Crystal, Case, Functional, Remark, Result
AlMe3 adsorbed on α-cristobalite SiO2(101) with 4.9 F per nm², "coverage 0.61 × 10¹⁴ cm⁻², molecular state", RPBE-D3//r2SCAN+rVV10, not checked against measurements, ΔE_ads relative to ½ Al2(CH3)6(g) 0.03 eV
adatom of chlorine on the RuAl(100) surface terminated by aluminum atoms, "1.4 Cl/nm², most stable site", BEEF-vdW on rescaled rev-vdW-DF2 geometries, the same calculation in rev-vdW-DF2 missed its lab check on pure metals, "adsorption energy (Cl taken from gaseous HCl minus ½ H2, negative if exothermic) -1.99 eV"
trimethylaluminium on clean GaN(10-10), "coverage 1.01 × 10¹⁴ cm⁻², molecular state", ωB97M-V//r2SCAN+rVV10, "not checked against measurements; partly dissociated, with a bond stretched by over 18%; at best metastable, as a reacted form is lower in r2SCAN+rVV10", ΔE_ads relative to ½ Al2(CH3)6(g) -2.02 eV
"AlMe2Cl adsorbed on Co(0001), with a full layer of H in fcc hollows", "coverage 1.19 per nm², intact", r2SCAN+rVV10, not checked against measurements, adsorption energy referenced to half a gas-phase [AlMe2Cl]2 molecule 0.13 eV
"bare silicon (001) wafer surface, 2×1 reconstructed", "reaction P2(g) → P2* (adsorption of a growth species), periodic surface cell, 2.36 nm²", HSE06-D3(BJ)//r2SCAN+rVV10, not checked against measurements, ΔE_ads (negative when energetically favorable) -3.89 eV
adsorbed BH3 on a fluorinated α-Al2O3 (0001) surface carrying 15.3 bridging F atoms per nm², "coverage 0.73 × 10¹⁴ cm⁻², molecular state", ωB97M-V//r2SCAN+rVV10, not checked against measurements, adsorption energy using one-half the total energy of free B2H6 as the zero 0.76 eV
2×2-reconstructed GaP(001) covered with adsorbed hydrogen, "reaction P2(g) → P2* (adsorption of a growth species), one H on each dimer, 1.18 nm² cell", rev-vdW-DF2//r2SCAN+rVV10, not checked against measurements, adsorption energy (negative if bound) -0.53 eV
"AlCl3 adsorbate on the (110) face of chlorinated rutile TiO2, 2.6 terminal Cl/nm² and 2.6 bridging Cl/nm²", "coverage 0.87 × 10¹⁴ cm⁻², molecular state", rev-vdW-DF2//r2SCAN+rVV10, not checked against measurements; depends on the slab's thickness, adsorption energy using one-half the total energy of free Al2Cl6 as the zero -0.89 eV
one O2 molecule on free-standing pristine monolayer 1H-MoS2, -, rev-vdW-DF2 on r2SCAN+rVV10 geometries, r2SCAN+rVV10 missed its lab check on the few such cases measured; the gas may also react with the sheet, physisorption energy (negative if bound) -0.096 eV
"AlMe3 adsorbed on hydroxylated bixbyite Y2O3(111), with 3.1 bridging OH per nm²", "coverage 0.52 × 10¹⁴ cm⁻², molecular state", rev-vdW-DF2//r2SCAN+rVV10, not checked against measurements, ΔE_ads relative to ½ Al2(CH3)6(g) -1.94 eV
monomeric trimethylaluminum on bare Ag(111), "coverage 0.87 × 10¹⁴ cm⁻², molecular state", rev-vdW-DF2, the same calculation in r2SCAN+rVV10 missed its lab check, ΔE_ads relative to ½ Al2(CH3)6(g) -0.19 eV
adatom of boron on the TaSi2(10-12) surface terminated by silicon atoms, "1.0 B/nm², most stable site", RPBE on rescaled rev-vdW-DF2 geometries, the same calculation in rev-vdW-DF2 missed its lab check on pure metals, "Ead of B with μ_B = E(BH3) − (3/2) E(H2) (gas-phase molecules, negative if exothermic) -0.72 eV"
one Cl2 molecule on free-standing monolayer h-BN with a triangular nine-atom hole (six B and three N) whose 9 rim atoms each carry one H, -, RPBE-D3(0) on r2SCAN+rVV10 geometries, r2SCAN+rVV10 missed its lab check on the few such cases measured; the gas may also react with the sheet, physisorption energy (negative if bound) -0.360 eV
one H2S molecule on free-standing graphene with a six-atom hole (one ring) whose 6 rim atoms each carry one H, -, rev-vdW-DF2 on r2SCAN+rVV10 geometries, r2SCAN+rVV10 missed its lab check on the few such cases measured, physisorption energy (negative if bound) -0.280 eV
"AlMe3 adsorbed on bare tetragonal SrTiO3(001), SrO-ended", "coverage 0.83 × 10¹⁴ cm⁻², molecular state", HSE06-D3//r2SCAN+rVV10, not checked against measurements; the real surface's reconstruction is left out, ΔE_ads relative to ½ Al2(CH3)6(g) -2.90 eV
atomic N on the stepped Mo(321) surface, "1.8 N/nm², most stable site", r2SCAN+rVV10 on rescaled rev-vdW-DF2 geometries, the same calculation in rev-vdW-DF2 missed its lab check on pure metals, "Ead of N with μ_N = E(NH3) − (3/2) E(H2) (gas-phase molecules, negative if exothermic) -0.71 eV"
AlMe2Cl adsorbed on the bare Cu2O(111) surface, "coverage 0.81 × 10¹⁴ cm⁻², molecular state", rev-vdW-DF2//r2SCAN+rVV10, "not checked against measurements; the surface is metastable, as it has a lower form; at best metastable, as a reacted form is lower in r2SCAN+rVV10", adsorption energy referenced to half a gas-phase [AlMe2Cl]2 molecule -1.87 eV
AlCl3 adsorbed on bare wurtzite ZnO(10-10), "coverage 0.75 per nm², intact", rev-vdW-DF2//r2SCAN+rVV10, not checked against measurements, adsorption energy using one-half the total energy of free Al2Cl6 as the zero -2.68 eV
"AlMe3 adsorbed on AlN(10-10), with one F on each top Al and one H on each top N", "coverage 1.08 per nm², intact", r2SCAN+rVV10, not checked against measurements, ΔE_ads relative to ½ Al2(CH3)6(g) -0.40 eV
atomic F on the Al(111) surface, "2.0 F atoms/nm², most stable site", RPBE on rescaled rev-vdW-DF2 geometries, "the same calculation in rev-vdW-DF2 missed its lab check on pure metals; has an imaginary mode, so a lower structure may lie near", "adsorption energy (F taken from gaseous HF minus ½ H2, negative if exothermic) -1.24 eV"
"AlMe3 adsorbed on hydroxylated bixbyite In2O3(111), with 3.4 bridging OH per nm²", "coverage 0.56 × 10¹⁴ cm⁻², molecular state", rev-vdW-DF2//r2SCAN+rVV10, "not checked against measurements; at best metastable, as a reacted form is lower in r2SCAN+rVV10", ΔE_ads relative to ½ Al2(CH3)6(g) -1.29 eV
"AlMe2Cl adsorbed on 4H-SiC(000-1), with one H on each top C atom", "coverage 1.02 per nm², intact", HSE06-D3//r2SCAN+rVV10, not checked against measurements, adsorption energy referenced to half a gas-phase [AlMe2Cl]2 molecule 0.10 eV
one Ne atom on free-standing monolayer 1H-MoS2 with O in place of one S of the upper face, -, HSE06-D3(BJ) on r2SCAN+rVV10 geometries, r2SCAN+rVV10 missed its lab check on the few such cases measured, "adsorption energy (in its physisorption well on the upper side, negative if bound) -0.053 eV"
one Ne atom on free-standing monolayer h-BN with a divacancy, -, RPBE-D3(0) on r2SCAN+rVV10 geometries, r2SCAN+rVV10 missed its lab check on the few such cases measured, physisorption energy (negative if bound) -0.034 eV; energy at the minimum within the aperture relative to the separated gas and sheet -0.031 eV
AlMe2Cl adsorbed on bare amorphous HfO2, "coverage 0.84 × 10¹⁴ cm⁻², molecular state", ωB97M-V//r2SCAN+rVV10, "not checked against measurements; one small patch, and a learned potential made the glass", adsorption energy referenced to half a gas-phase [AlMe2Cl]2 molecule -2.67 eV
"AlMe2Cl adsorbed on W(110), with half a layer of O in threefold hollows (2×1)", "coverage 0.88 × 10¹⁴ cm⁻², molecular state", rev-vdW-DF2, "not checked against measurements; at best metastable, as a reacted form is lower in r2SCAN+rVV10", adsorption energy referenced to half a gas-phase [AlMe2Cl]2 molecule -1.01 eV
"BH3 on (1×1)-H/Ru(0001), H at fcc sites", "coverage 0.99 × 10¹⁴ cm⁻², molecular state", rev-vdW-DF2, not checked against measurements; a bond of the surface opens, adsorption energy using one-half the total energy of free B2H6 as the zero -0.47 eV
clean InP(110), "reaction GaCH3(g) → GaCH3* (adsorption of a growth species), 1.47 nm² cell", r2SCAN+rVV10, not checked against measurements, ΔE_ads (negative when energetically favorable) -1.90 eV
adatom of oxygen on the IrAl(110) surface terminated by a mixed aluminum–iridium layer, "2.0 O/nm², most stable site", rev-vdW-DF2, this method missed its lab check on pure metals, "ΔE_O = E(O*) − E(*) − [E(H2O, gas) − E(H2, gas)] -0.40 eV"
adsorbed AlCl3 on bare Ti(0001), "coverage 0.84 × 10¹⁴ cm⁻², molecular state", vdW-DF2, "the same calculation in r2SCAN+rVV10 missed its lab check; may include a change of the slab's magnetic state; at best metastable, as a reacted form is lower in r2SCAN+rVV10", adsorption energy using one-half the total energy of free Al2Cl6 as the zero -2.30 eV
AlMe3 adsorbed on bare amorphous InGaZnO4, "coverage 0.86 × 10¹⁴ cm⁻², molecular state", rev-vdW-DF2//r2SCAN+rVV10, "not checked against measurements; one small patch, and a learned potential made the glass; at best metastable, as a reacted form is lower in r2SCAN+rVV10", ΔE_ads relative to ½ Al2(CH3)6(g) -1.59 eV
AlMe2Cl adsorbed on the bare InAs(110) surface, "coverage 0.64 × 10¹⁴ cm⁻², molecular state", r2SCAN+rVV10, this method missed its lab check, adsorption energy referenced to half a gas-phase [AlMe2Cl]2 molecule -0.92 eV